DFT results

[DFT (r2SCAN)] Ca3Ga3Ge3O14(10-10) surface (P321, #150), terminated by O over Ca: surface energy = 0.88 J m⁻²
[DFT (r2SCAN)] YSbF8(1 0 1) surface (P21/m, #11), terminated by 2 F over 2 F and F, from the bulk band edges: CBM depth below vacuum = 5.20 eV
[DFT (r2SCAN)] Sc4O5 (I4/m), (110) surface, ending in Sc over O and Sc: WF = 2.98 eV
[r2SCAN with HSE06 band edges] lead uranate (Pbcm, #57), point defect Pb_i (remark: further charges may be stable): zero-phonon line for electron capture in charge state +4 = 2.23 eV, reorganisation energy λ for electron capture by a centre of charge +4 = 0.58 eV, average phonon energy for electron capture in charge state +4 = 59 meV, Huang–Rhys factor S (lower bound, electron capture, q = +4) = 9.9, classical barrier for nonradiative electron capture in the +4 charge state = 1.16 eV, emission peak energy for radiative electron capture in charge state +4 = 1.65 eV
[PBE0] beta-Ga2O3 (C2/m), Li on Ga's site next to Li on Ga's site: (−1/0) CTL above the VBM = 2.45 eV, (−3/−1) CTL above the VBM = 2.56 eV
[DFT (r2SCAN)] Pb2O3 (R-3), (01-18) surface, ending in half a plane of O over Pb, half a plane of O and Pb, from the bulk band edges: CBM depth below vacuum = 3.69 eV
[DFT (r2SCAN)] Be2PN3 (Cmc21, #36), self-localized electron: stabilisation energy of the self-trapped state = 0.21 eV, level position below the CBM = 2.25 eV, lattice distortion energy = 2.04 eV
[hybrid DFT (HSE06)] 4H-carborundum(11-20) surface (P63mc, #186), terminated by SiC over SiC, from the bulk band edges: ionization potential = 6.43 eV; vs expt.: SiC (phase not stated): ionisation energy 6.46 eV (p-type; sum of electron affinity and band gap)
[hybrid DFT (HSE06)] Nb2NiRuSn2 (I-42d, #122), point defect H_i: (0/+1) CTL above the VBM = 0.57 eV, (0/+1) CTL below the CBM = 0.00 eV
[r2SCAN with HSE06 band edges] AgScSe2 (P-3m1), interstitial Se, in the growth that favours it most: formation energy ΔE_f with the Fermi level at the center of the bandgap = 2.26 eV
[DFT (r2SCAN)] GdCuO2(01-12) surface (R-3m, #166), terminated by O over GdCu: out-of-plane displacement of outer oxygen atoms (positive away from the slab centre) = -0.17 angstrom
[DFT (r2SCAN)] ZrNb3Ga2C2 (P3m1, #156), point defect V_Nb (q = 0), Nb-rich growth, 1b site at fractional coordinates 1/3, 2/3, 0.5: formation energy of the unrelaxed defect = 3.97 eV, ΔM_tot = 0.0 Bohr magnetons